Calculated properties

| compound | symmetry | case | theory | result |
|---|---|---|---|---|
| K4Au2PBi | Amm2 | -1% uniaxial strain along [100] | PET-OMAD-S (machine-learned potential) | average volume per atom 31.2 Å^3/atom |
| InPd8 | I4/mmm, No. 139 | - | PET-OMat-S (machine-learned potential) | C44 61.00 GPa; Poisson's ratio from the Hill-averaged bulk and shear moduli 0.380; longitudinal sound speed in the polycrystalline material 4.176 km/s; transverse wave speed cT in a polycrystalline solid 1.836 km/s; Debye characteristic temperature from elastic data 246.0 K |
| Rh2CoFe5 | I4/mmm, No. 139 | -0.75% (001) biaxial strain | DFT (LDA) | average DOS within approximately ±0.2 eV of the Fermi level 0.916 states/eV per atom; spin polarization near EF -40.89 %; largest atomic spin magnetic moment 2.784 Bohr magnetons; energy relative to the unstrained structure 1.166 meV atom⁻¹; average in-plane stress (tensile positive) -1.936 GPa |
| KTlI2 | R-3m | at 4 GPa | N12 | effective mass of electrons 0.36 m0 |